First-principles data

[r2SCAN+rVV10] Eu2SeBr2 in No. 164: depth of the other spin channel's band edge below the valence band maximum = 3.03 eV, opposite-spin conduction band edge above the CBM = 0.50 eV
[r2SCAN+U shifted to the HSE06 gap] ZnCrF6 (zinc chromium fluoride) in No. 148: long-wavelength refractive index = 1.65, high-frequency dielectric constant ε_∞ = 2.72, RI at 589 nm = 1.68, long-wavelength birefringence = 0.013, optical anisotropy Δn (589 nm) = 0.016, V_d = 24
[r2SCAN+U shifted to the HSE06 gap] Li2CoSnO4 (lithium cobalt tin oxide) in No. 5: energy at which direct absorption first reaches 1 per micrometre = 3.76 eV, calculated absorption onset energy minus bandgap = 0.87 eV, energy at which direct absorption first reaches 10 per micrometre = 4.76 eV, coefficient of direct absorption for 589 nm light = 0.00 per μm, ideal PCE at 0.5 μm absorber thickness (direct transitions only) = 1.0 %
[HSE06] Fr2KAmCl6 (francium potassium americium chloride) in No. 225: calculated band-gap energy = 3.10 eV
[r2SCAN] Ca-Y-Ag-In compound CaYAgIn in No. 216: average QTAIM atomic volume of Ca = 14.5 Å3, average QTAIM atomic volume of Y = 18.7 Å3, average QTAIM atomic volume of Ag = 32.0 Å3, average QTAIM atomic volume of In = 38.1 Å3
[r2SCAN] Sc8Se3S4 in No. 12: interband contribution to ε_2 at 0.5 eV = 63, interband contribution to ε_2 at 0.75 eV = 38, interband contribution to ε_2 at 1 eV = 34, interband contribution to ε_2 at 1.25 eV = 24, interband contribution to ε_2 at 1.5 eV = 15, interband contribution to ε_2 at 2 eV = 8.2
[r2SCAN] Ca6Pb2N (calcium lead nitride) in No. 225: density of states at the Fermi level = 0.002 per eV per atom
[r2SCAN+rVV10] Tl3BrCl2 in Immm: electron effective mass along the c axis = 0.34 m_0, m_e* along a = 0.34 m_0, electron effective mass along the b axis = 0.35 m_0
[r2SCAN] Ta-Nb-W compound TaNb2W8 in No. 12: calculated band-gap energy = 0.00 eV
[r2SCAN+rVV10] Rb6HgO2 in P-31m: ρλ figure of merit along the worst transport axis = 130 ×10⁻¹⁶ Ω m²
[r2SCAN+rVV10 shifted to the HSE06 gap] HgGa2Te2S2 in C2: long-wavelength refractive index = 2.81, high-frequency dielectric constant ε_∞ = 7.91, RI at 589 nm = 3.24, long-wavelength birefringence = 0.215, optical anisotropy Δn (589 nm) = 0.341, energy at which direct absorption first reaches 1 per micrometre = 1.88 eV
[r2SCAN] BaPd2SnSb (barium palladium tin antimonide) in No. 11: ρλ figure of merit along the worst transport axis = 28.8 ×10⁻¹⁶ Ω m²
[r2SCAN] Y2TiIr3Ge4 (yttrium titanium iridium germanide) in No. 115: NN Ir–Ge separation = 2.45 Å, NN Ti–Ge separation = 2.59 Å, NN Y–Ge separation = 3.11 Å
[r2SCAN] SrNiGeSi2 in No. 107: electric field gradient V_zz at Si = 5.48 ×10²¹ V/m², EFG asymmetry parameter η at the Si site = 0.02
[r2SCAN] BaPd2SnAs in P4/nmm: average net Bader charge per Ba atom = 1.28 e, average net Bader charge per Pd atom = -0.53 e, average net Bader charge per Sn atom = 0.20 e, average net Bader charge per As atom = -0.43 e
[r2SCAN] Ti3CSbN in P-3m1, 121Sb Mössbauer spectrum: chemical isomer shift of antimony with respect to InSb = -0.02 mm/s, quadrupolar coupling constant at the Sb nucleus = 10.57 mm/s, electric field gradient V_zz at Sb = -24.1 ×10²¹ V/m², EFG asymmetry parameter η at the Sb site = 0.00
[r2SCAN+U] SrFe12O19 (strontium iron oxide) in No. 194: NN Fe–O separation = 1.86 Å, NN Sr–O separation = 2.81 Å
[r2SCAN] HfRh4In3 in I4/mmm: density of states at the Fermi level = 0.37 per eV per atom
[r2SCAN] La2Si3 (lanthanum silicide) in No. 63: density of states at the Fermi level = 0.56 per eV per atom
[HSE06] C19H12ClF3O3 in No. 2: calculated band-gap energy = 2.86 eV
[r2SCAN] Mn-Cu-Zn compound MnCuZn2 in No. 123: volume = 13.4 Å^3/atom
[r2SCAN] pyrochlore Sn2Ta2O7, 119Sn Mössbauer effect: isomeric shift of Sn referred to CaSnO3 or SnO2 = 4.33 mm/s, Sn quadrupole splitting = 2.06 mm/s, electric field gradient V_zz at Sn = -24.9 ×10²¹ V/m², EFG asymmetry parameter η at the Sn site = 0.00
[r2SCAN] V-Ni-Pd compound V2NiPd8 in No. 12: average QTAIM atomic volume of V = 10.0 Å3, average QTAIM atomic volume of Ni = 11.6 Å3, average QTAIM atomic volume of Pd = 15.8 Å3
[r2SCAN] Hf-Rh-Zn-In compound HfRh4Zn2In in No. 123: CIE L* = 77, CIELAB a* = 0.00, b* (CIELAB color) = 0.00, CIE 1976 a,b chroma = 0.00